* ordered Sn<sub>0.375</sub>Si<sub>0.5</sub>Ge<sub>0.125</sub> (No. 146): SevenNet-0 (machine-learned potential) VRH shear modulus G 14.84 GPa, modulus of elasticity (Hill average) 40.75 GPa, elastic stiffness c11 69.22 GPa, elastic stiffness c12 40.86 GPa, elastic stiffness c13 45.73 GPa, elastic stiffness c33 80.50 GPa
* ZnCdAsPS<sub>6</sub> (No. 1): PET-OMat-S+D3(BJ) (machine-learned potential) VRH shear modulus G 15.85 GPa, modulus of elasticity (Hill average) 40.25 GPa, highest phonon frequency at q = 0 for the cell used in the calculation 543.9 cm-1, formation energy referenced to the C2 phases of CdZnP<sub>2</sub>S<sub>6</sub> and CdZnAs<sub>2</sub>S<sub>6</sub> 3.303 meV atom⁻¹, ν<sub>H</sub> 0.269
* ordered Hf<sub>0.5</sub>Zr<sub>0.5</sub>Cl<sub>4</sub> (No. 3): PET-OMat-S+D3(BJ) (machine-learned potential) VRH shear modulus G 6.07 GPa, modulus of elasticity (Hill average) 15.45 GPa, highest phonon frequency at q = 0 for the cell used in the calculation 392.7 cm-1, formation energy referenced to the P2/c phases of HfCl<sub>4</sub> and ZrCl<sub>4</sub> -0.387 meV atom⁻¹, ν<sub>H</sub> 0.273
* Al<sub>5</sub>Cu<sub>2</sub>Rh<sub>5</sub>Nb<sub>2</sub> (No. 99): SevenNet-0 (machine-learned potential) VRH shear modulus G 32.54 GPa, modulus of elasticity (Hill average) 91.77 GPa, elastic stiffness c11 202.9 GPa, elastic stiffness c12 160.8 GPa, elastic stiffness c13 152.2 GPa, elastic stiffness c33 194.7 GPa
* ordered Sn<sub>1.5</sub>Ge<sub>1.5</sub>P<sub>4</sub> (No. 174): MACE-MPA-0 (machine-learned potential) VRH shear modulus G 12.68 GPa, modulus of elasticity (Hill average) 33.07 GPa, elastic stiffness c11 48.91 GPa, elastic stiffness c12 15.96 GPa, elastic stiffness c13 12.47 GPa, elastic stiffness c33 77.71 GPa
* ordered Mg<sub>0.5</sub>Cd<sub>0.5</sub>In<sub>2</sub>O<sub>4</sub> (No. 216): DFT (PBEsol) VRH shear modulus G 51.07 GPa, modulus of elasticity (Hill average) 136.7 GPa, elastic stiffness c11 189.1 GPa, elastic stiffness c12 116.8 GPa
* Cu<sub>2</sub>Co (No. 12): EAM (force field) VRH shear modulus G 56.80 GPa, modulus of elasticity (Hill average) 148.9 GPa, ν<sub>H</sub> 0.310, polycrystalline longitudinal sound velocity 4.822 km s⁻¹, polycrystalline shear wave velocity 2.529 km s⁻¹, Debye temperature from elastic constants 372.1 K
* Cs<sub>6</sub>TeSF<sub>2</sub> (No. 225): SevenNet-0+D3(BJ) (machine-learned potential) VRH shear modulus G 4.05 GPa, modulus of elasticity (Hill average) 11.29 GPa, highest phonon frequency at q = 0 for the cell used in the calculation 208.3 cm-1
* TaYSi<sub>2</sub> (No. 26): SevenNet-0 (machine-learned potential) VRH shear modulus G 59.90 GPa, modulus of elasticity (Hill average) 158.6 GPa, ν<sub>H</sub> 0.324
* CoMnAs (No. 189): MACE-MPA-0 (machine-learned potential) VRH shear modulus G 58.66 GPa, modulus of elasticity (Hill average) 154.4 GPa, elastic stiffness c11 229.2 GPa, elastic stiffness c12 96.55 GPa, elastic stiffness c13 102.3 GPa, elastic stiffness c33 198.6 GPa
* In<sub>2</sub>AuNi (No. 12): PET-OMat-S (machine-learned potential) VRH shear modulus G 28.11 GPa, modulus of elasticity (Hill average) 76.23 GPa, ν<sub>H</sub> 0.356
* TcCo<sub>3</sub> (No. 221): MACE-MPA-0 (machine-learned potential) VRH shear modulus G 112.2 GPa, modulus of elasticity (Hill average) 285.1 GPa, highest phonon frequency at q = 0 for the cell used in the calculation 173.0 cm-1, mixing enthalpy (reference states: Tc and Co, both in space group Fm-3m) 87.47 meV atom⁻¹, ν<sub>H</sub> 0.271, polycrystalline longitudinal sound velocity 6.015 km s⁻¹
* Ga2Al3P2As3 (Imm2): PET-OMAD-S+D3(BJ) (machine-learned potential) VRH shear modulus G 38.64 GPa, modulus of elasticity (Hill average) 99.26 GPa, ν<sub>H</sub> 0.285, empirical-model Hv 5.834 GPa, polycrystalline longitudinal sound velocity 5.680 km s⁻¹, polycrystalline shear wave velocity 3.117 km s⁻¹
* ordered Al<sub>0.5</sub>Ga<sub>0.5</sub>I<sub>3</sub>O<sub>9</sub> (No. 143): SevenNet-l3i5 (machine-learned potential) VRH shear modulus G 16.08 GPa, modulus of elasticity (Hill average) 40.31 GPa, highest phonon frequency at q = 0 for the cell used in the calculation 799.0 cm-1, formation energy referenced to the P63 phases of AlI<sub>3</sub>O<sub>9</sub> and GaI<sub>3</sub>O<sub>9</sub> 0.074 meV atom⁻¹, ν<sub>H</sub> 0.253, polycrystalline longitudinal sound velocity 3.171 km s⁻¹
* ordered Zr<sub>0.5</sub>Ti<sub>1.5</sub>CrN<sub>3</sub> (No. 10): MACE-MPA-0 (machine-learned potential) VRH shear modulus G 109.6 GPa, modulus of elasticity (Hill average) 283.6 GPa, ν<sub>H</sub> 0.293
* ordered CdS<sub>0.8</sub>Te<sub>0.2</sub> (No. 160): Stillinger-Weber (force field) VRH shear modulus G 34.67 GPa, modulus of elasticity (Hill average) 86.72 GPa, elastic stiffness c11 106.9 GPa, elastic stiffness c12 35.27 GPa, elastic stiffness c13 31.74 GPa, elastic stiffness c33 110.3 GPa